We ran PET-OMat-S (machine-learned potential) on ScPt6Cu [P4/mmm] and found that its elastic constant C44 is 101.8 GPa, its Poisson's ratio (Hill average) is 0.339, its longitudinal speed of sound in a polycrystal is 4.174 km/s, its transverse speed of sound in a polycrystal is 2.062 km/s and its elastic Debye temperature is 277.0 K.
When LaHgPO [P4/nmm, #129] is calculated with MACE-MPA-0 (machine-learned potential), the elastic constant C44 is 16.30 GPa, the Poisson's ratio (Hill average) is 0.348, the longitudinal speed of sound in a polycrystal is 3.712 km/s, the transverse speed of sound in a polycrystal is 1.794 km/s and the elastic Debye temperature is 221.3 K.
When WSiGe [P3212, #153] is calculated with BEEF-vdW, the elastic constant C44 is 114.1 GPa, the Poisson's ratio (Hill average) is 0.240, the longitudinal speed of sound in a polycrystal is 5.713 km/s, the transverse speed of sound in a polycrystal is 3.341 km/s and the elastic Debye temperature is 452.5 K.
We ran PET-OMat-S (machine-learned potential) on CsMg2Cd2Bi3 [P4mm] and found that its elastic constant C44 is 4.10 GPa, its Poisson's ratio (Hill average) is 0.329, its longitudinal speed of sound in a polycrystal is 2.032 km/s, its transverse speed of sound in a polycrystal is 1.025 km/s and its elastic Debye temperature is 104.2 K.
We ran MACE-MPA-0 (machine-learned potential) on cerium oxytelluride [P-3m1, #164] and found that its elastic constant C44 is 61.27 GPa, its Poisson's ratio (Hill average) is 0.252, its longitudinal speed of sound in a polycrystal is 4.499 km/s, its transverse speed of sound in a polycrystal is 2.592 km/s and its elastic Debye temperature is 310.8 K.
We ran PET-OMat-S (machine-learned potential) on LaIr2GeSi [I4mm] and found that its elastic constant C44 is 88.43 GPa, its Poisson's ratio (Hill average) is 0.237, its longitudinal speed of sound in a polycrystal is 4.677 km/s, its transverse speed of sound in a polycrystal is 2.746 km/s and its elastic Debye temperature is 343.5 K.
When MgCuN [P42/mmc, #131] is calculated with DFT-PBEsol, the elastic constant C44 is 37.16 GPa, the Poisson's ratio (Hill average) is 0.291, the longitudinal speed of sound in a polycrystal is 6.634 km/s, the transverse speed of sound in a polycrystal is 3.599 km/s and the elastic Debye temperature is 519.2 K.
When LuAuSi [P63/mmc] is calculated with MACE-MPA-0 (machine-learned potential), the elastic constant C44 is 49.42 GPa, the Poisson's ratio (Hill average) is 0.301, the longitudinal speed of sound in a polycrystal is 3.727 km/s, the transverse speed of sound in a polycrystal is 1.990 km/s and the elastic Debye temperature is 246.4 K.
We ran MACE-MPA-0 (machine-learned potential) on Ga5P4Sb [I-4m2, #119] and found that its elastic constant C44 is 49.37 GPa, its Poisson's ratio (Hill average) is 0.278, its Vickers hardness (empirical estimate) is 5.687 GPa, its longitudinal speed of sound in a polycrystal is 5.275 km/s, its transverse speed of sound in a polycrystal is 2.927 km/s and its elastic Debye temperature is 344.1 K.
We ran Stillinger-Weber (force field) on Cd2Hg2SSe3 [P3m1, #156] and found that its elastic constant C44 is 23.33 GPa, its Poisson's ratio (Hill average) is 0.295, its longitudinal speed of sound in a polycrystal is 3.623 km/s, its transverse speed of sound in a polycrystal is 1.955 km/s and its elastic Debye temperature is 216.1 K.
We ran PET-MAD-S 1.6 (machine-learned potential) on AgInSn [P42/mmc, #131] and found that its elastic constant C44 is 9.79 GPa, its Poisson's ratio (Hill average) is 0.420, its longitudinal speed of sound in a polycrystal is 3.066 km/s, its transverse speed of sound in a polycrystal is 1.138 km/s and its elastic Debye temperature is 131.9 K.
We ran DFT (LDA) on TiRhBi [F-43m, #216] and found that its elastic constant C44 is 43.68 GPa, its Poisson's ratio (Hill average) is 0.362, its longitudinal speed of sound in a polycrystal is 4.515 km/s, its transverse speed of sound in a polycrystal is 2.101 km/s and its elastic Debye temperature is 262.2 K.
When chalcopyrite AuInTe2 is calculated with PBEsol+SOC, the elastic constant C44 is 22.20 GPa, the Poisson's ratio (Hill average) is 0.358, the longitudinal speed of sound in a polycrystal is 3.140 km/s, the transverse speed of sound in a polycrystal is 1.476 km/s and the elastic Debye temperature is 155.0 K.
We ran PET-MAD-S 1.6 (machine-learned potential) on ScRu2P2 [I4/mmm, #139] and found that its elastic constant C44 is 85.17 GPa, its Poisson's ratio (Hill average) is 0.250, its longitudinal speed of sound in a polycrystal is 6.479 km/s, its transverse speed of sound in a polycrystal is 3.739 km/s and its elastic Debye temperature is 505.4 K.
When MgPt6Sn [P4/mmm, #123] is calculated with MACE-MPA-0 (machine-learned potential), the elastic constant C44 is 78.76 GPa, the Poisson's ratio (Hill average) is 0.348, the longitudinal speed of sound in a polycrystal is 3.995 km/s, the transverse speed of sound in a polycrystal is 1.927 km/s and the elastic Debye temperature is 255.3 K.
When WMo8 [I4/mmm, #139] is calculated with EAM (force field), the elastic constant C44 is 117.6 GPa, the Poisson's ratio (Hill average) is 0.300, the longitudinal speed of sound in a polycrystal is 6.296 km/s, the transverse speed of sound in a polycrystal is 3.367 km/s and the elastic Debye temperature is 447.3 K.